DFT results

CrIr2 (I4/mmm)
functional: r2SCAN meta-GGA
magnetic moment per atom: 0.00 μB per atom

ScPt (Cmcm)
functional: r2SCAN meta-GGA
magnetic moment per atom: 0.00 μB per atom

CaAg4MgO4 (P21)
functional: r2SCAN meta-GGA
magnetic moment per atom: 0.00 μB per atom

Sr2ScO3 (I4mm)
functional: r2SCAN meta-GGA
remark: the magnetic order is undecided
magnetic moment per atom: 0.17 μB per atom

BiScSnO5 (P212121)
functional: r²SCAN+rVV10
magnetic moment per atom: 0.00 μB per atom

Ba4CuN3 (P2/c)
functional: r2SCAN meta-GGA
magnetic moment per atom: 0.00 μB per atom

Ag2InAlO4 (C2/c)
functional: r2SCAN meta-GGA
magnetic moment per atom: 0.00 μB per atom

Nb4P3N (Pmm2)
functional: r²SCAN+rVV10
magnetic moment per atom: 0.00 μB per atom

FrNdPo2 (P63/mmc)
functional: r²SCAN+rVV10
remark: 4f moments left out
magnetic moment per atom: 0.00 μB per atom

Zn2Sc2O5 (Pnnm)
functional: r2SCAN meta-GGA
magnetic moment per atom: 0.00 μB per atom

MnFeF5 (Cmme)
functional: r²SCAN+U
magnetic moment per atom: 0.00 μB per atom

YSc4N5 (P63/mmc)
functional: r2SCAN meta-GGA
magnetic moment per atom: 0.00 μB per atom

B1 MgSe
functional: r²SCAN+rVV10
magnetic moment per atom: 0.00 μB per atom

Ag5PO4 (I-42m)
functional: r²SCAN+rVV10
magnetic moment per atom: 0.00 μB per atom

NbAuSn2 (Imma)
functional: r2SCAN meta-GGA
magnetic moment per atom: 0.00 μB per atom

TiVO4 (C2221)
functional: r²SCAN+U
magnetic moment per atom: 0.17 μB per atom

Fe2VO4 (Imma)
functional: r²SCAN+U
magnetic moment per atom: 1.00 μB per atom
measured: Fe2VO4 (spinel, Fd-3m): saturation moment per atom = 0.109 μB (4.2 K)

Ta2VN5 (C2/m)
functional: r2SCAN meta-GGA
magnetic moment per atom: 0.00 μB per atom

Ca3Zn2O5 (P3m1)
functional: r2SCAN meta-GGA
magnetic moment per atom: 0.01 μB per atom

Ta2O5(CO2) (P-1)
functional: r²SCAN+rVV10
magnetic moment per atom: 0.00 μB per atom

Sr2MoOS3 (P-1)
functional: r2SCAN meta-GGA
remark: the magnetic order is undecided
magnetic moment per atom: 0.04 μB per atom

Ti2WN2 (P4/nmm)
functional: r2SCAN meta-GGA
magnetic moment per atom: 0.00 μB per atom

Cu2Cd2O5 (R-3m)
functional: r2SCAN meta-GGA
remark: the magnetic order is undecided
magnetic moment per atom: 0.06 μB per atom

WSi2O7 (P4bm)
functional: r²SCAN+rVV10
magnetic moment per atom: 0.00 μB per atom